DFT results

| compound | symmetry | system | theory | result |
|---|---|---|---|---|
| TaNb2W2Ti | Cmmm | - | HSE | electronic DOS in a window of about ±0.2 eV centered on the Fermi energy 0.831 states/eV per atom |
| Zr5Co | P4/mmm | using the Ti5Co cell parameters | HSE | min. optical phonon freq. at Γ (imag. as negative) 90.38 cm^-1 |